First-principles data

* Ca2GeS4 (space group Fddd): hybrid DFT (HSE06) ΔHf -1.46 eV atom⁻¹
* Ta₃Mo (space group P2₁/m, no. 11): r2SCAN+SOC (remark: doubtful: it includes the strain energy of another functional's geometry) ΔHf -0.12 eV atom⁻¹
* SnPb₃ (space group I4̄2d, no. 122): hybrid DFT (HSE06) ΔHf 0.13 eV atom⁻¹
* ThNiSi (space group I4₁md, no. 109): r2SCAN+rVV10 ΔHf -0.84 eV atom⁻¹
* Ba₂Sr₂Ir₂O₉ (space group P3̄m1, no. 164): MACE-MPA-0 (machine-learned potential) ΔHf -1.96 eV atom⁻¹
* BaPtZn (space group P6₃/mmc, no. 194): hybrid DFT (HSE06) ΔHf -0.72 eV atom⁻¹
* YRhAu₂ (space group I4̄m2, no. 119): PET-MAD-S 1.6 (machine-learned potential) ΔHf -0.65 eV atom⁻¹
* Sc4TiIr5 (space group P4/mmm): DFT (LDA) (remark: doubtful: it includes the strain energy of another functional's geometry) ΔHf -1.01 eV atom⁻¹
* Y₂Hf₄C₃N₃ (space group P2/m, no. 10): DFT (PBEsol) ΔHf -1.43 eV atom⁻¹
* Zr₆C₄NO (space group C2/m, no. 12): DFT (r2SCAN) ΔHf -1.58 eV atom⁻¹
* MgTaPt₂ (space group P4/mmm, no. 123): r2SCAN+SOC (remark: doubtful: it includes the strain energy of another functional's geometry) ΔHf -0.77 eV atom⁻¹
* BaSr₂IrO₆ (space group C2/m, no. 12): DFT (LDA) (remark: doubtful: it includes the strain energy of another functional's geometry) ΔHf -2.43 eV atom⁻¹
* diindium pentatelluride(II), nanosheet, 1 layer: r2SCAN+D3(BJ) (remark: doubtful: the cells may differ in a second way, such as a distortion that only some of them made, so their differences needn't come from the stated change) ΔHf -0.21 eV atom⁻¹
* Zr₄Ta₂NbVGe₄ (space group C2/m, no. 12): DFT (r2SCAN) ΔHf -0.74 eV atom⁻¹
* Cs₂K₂NiO₄ (space group Cm, no. 8): hybrid DFT (HSE06) ΔHf -1.02 eV atom⁻¹
* SrAuZnSi2 (space group I-4m2): rev-vdW-DF2 (remark: doubtful: it includes the strain energy of another functional's geometry) ΔHf -0.44 eV atom⁻¹
* La5P4S (space group I4/mmm): DFT (PBEsol) ΔHf -1.73 eV atom⁻¹
* La₂CoCuO₆ (space group R3̄, no. 148): r2SCAN+rVV10 (remark: doubtful: it includes the strain energy of another functional's geometry) ΔHf -2.48 eV atom⁻¹
* Sr3Au2Sn (space group P4/mmm): DFT (PBEsol) ΔHf -0.68 eV atom⁻¹
* V3Pt5 (space group Amm2): MACE-MPA-0 (machine-learned potential) ΔHf -0.48 eV atom⁻¹
* scandium digermanide (space group Cmcm, no. 63): hybrid DFT (HSE06) (remark: doubtful: it includes the strain energy of another functional's geometry) ΔHf -0.59 eV atom⁻¹
* IrSn₂ (space group Fm3̄m, no. 225): DFT (r2SCAN) ΔHf -0.30 eV atom⁻¹
* AgCuGa2Se4 (space group Amm2): PBEsol+D3(BJ) ΔHf -0.30 eV atom⁻¹
* L12 PdCu3 (space group Pm-3m): DFT (r2SCAN) ΔHf -0.10 eV atom⁻¹
* V6Pd3NiAg2 (space group C2/m): DFT (r2SCAN) ΔHf 0.05 eV atom⁻¹
* Ba₂Pt₃Zn₆ (space group P6̄2m, no. 189): r2SCAN+SOC (remark: doubtful: it includes the strain energy of another functional's geometry) ΔHf -0.48 eV atom⁻¹
* Zr₃NbAl₂C₂ (space group P3m1, no. 156): hybrid DFT (HSE06) (remark: doubtful: it includes the strain energy of another functional's geometry) ΔHf -0.76 eV atom⁻¹
* Lu₄PdAuCu₂ (space group Pm, no. 6): vdW-DF-C09 (remark: doubtful: it includes the strain energy of another functional's geometry) ΔHf -0.58 eV atom⁻¹
* LiAgAlGaS₄ (space group I4̄, no. 82): rSCAN ΔHf -1.07 eV atom⁻¹
* Mg₄Pt₂Ga₃ (space group C2/m, no. 12): DFT (PBEsol) ΔHf -0.53 eV atom⁻¹
* Y3RhPd2Ga3 (space group P-62m): DFT (PBEsol) ΔHf -0.90 eV atom⁻¹
* ZrGaSe (space group P4/nmm, no. 129): DFT (PBEsol) ΔHf -1.02 eV atom⁻¹